First-principles data

Within DFT-r2SCAN, the Σ41 (443)[1-10] symmetric tilt grain boundary in bcc Mo is found to have a distance from the centre of the largest interstitial void to the nearest atomic nucleus of 2.14 angstrom.
Within DFT-r2SCAN, the (10-11) twin boundary of WC (WC structure) is found to have a distance from the centre of the largest interstitial void to the nearest atomic nucleus of 2.10 angstrom.